a search for hops corrected in HSE06 (with a learned potential, which alone relaxed some or all structures) gives cubic ordered GaAs0.875P0.125 (#216) (ion: Ga, by: vacancy, directions: 1) a migration barrier for Ga by vacancies along the easiest path, by HSE06 of 2.11 eV.